DFT results

SrAg2GaAl (Imm2); r2SCAN; mean Bader charge on strontium atoms: 1.41 e; mean Bader charge on silver atoms: -0.69 e; mean Bader charge on gallium atoms: -0.81 e; mean Bader charge on aluminum atoms: 0.78 e
Ba3OsN3 (P63/m); r2SCAN; E above hull: 0.0 meV per atom; crystal binding energy relative to isolated atoms: 4.79 eV/atom; density: 6.58 g/cm^3; formation enthalpy with spin-orbit coupling: -0.698 eV/atom
Sr2IrPdIn4 (Amm2); r2SCAN; ε′(633 nm): -3.2; Im(ε) at 633 nm: 13
FeGeF4 (C2/c); r2SCAN+U+rVV10; mean Bader atomic volume of iron: 10.2 Å^3; mean Bader atomic volume of germanium: 16.9 Å^3; mean Bader atomic volume of fluorine: 14.0 Å^3
HgSiTe3 (C2/m); r2SCAN+rVV10; calculated smallest direct gap including spin–orbit coupling (SOC): 1.36 eV
Ga2SbTe4 (P4/nnc); r2SCAN+rVV10; electron band mass: 0.28 m0
ZnH2Cl2 (P42/mmc); r2SCAN+rVV10; electron band mass: 0.71 m0
NaTlNbCl6 (P-31c); r2SCAN+rVV10; shortest Nb–Cl bond length: 2.43 Å; shortest Na–Cl bond length: 2.76 Å; shortest Tl–Cl bond length: 3.13 Å
CmSF (P4/nmm); r2SCAN shifted to the HSE06 gap; refractive index perpendicular to the c axis at 589 nm: 2.60; n_c(589 nm): 2.37
ZrRh2Ir (P4/mmm); r2SCAN; plasma frequency: 6.22 eV; rms Fermi velocity ⟨v_F²⟩^(1/2): 5.60 ×10⁵ m/s; λ × ρ_0: 7.59 ×10⁻¹⁶ Ω m²; minimum plasma energy ħω_p: 6.01 eV; largest intraband plasma frequency: 6.63 eV; product of resistivity and electron mean free path along the most favourable axis: 6.85 ×10⁻¹⁶ Ω m²
La4Cu3O4Se4 (I-42m); r2SCAN; modulus of elasticity in shear: 37.9 GPa; Young's modulus: 97.4 GPa; negative ratio of transverse to axial strain: 0.28; density: 6.52 g/cm^3; B: 72.3 GPa; universal anisotropy factor A_U: 0.62
Mn(BF4)F (C2/c); HSE06; maximum magnitude of the atomic-sphere moment μ(Mn): 4.14 μ_B
CsSrVO4 (P21/m); r2SCAN; mean Bader atomic volume of cesium: 37.1 Å^3; mean Bader atomic volume of strontium: 17.6 Å^3; mean Bader atomic volume of vanadium: 7.4 Å^3; mean Bader atomic volume of oxygen: 18.4 Å^3
Zr12Co5Bi (Immm); r2SCAN; saturation magnetisation μ_0M_s: 0.13 T; spin polarisation at the Fermi level: 32 %
V12FeGe3 (Pmmm); r2SCAN; zz component of the Fe electric-field-gradient tensor in its principal axis system: 0.21 ×10²¹ V/m²; (V_xx − V_yy)/V_zz at the Fe site: 0.70
YZn5 (P63/mmc); r2SCAN; zz component of the Y electric-field-gradient tensor in its principal axis system: -3.39 ×10²¹ V/m²; (V_xx − V_yy)/V_zz at the Y site: 0.62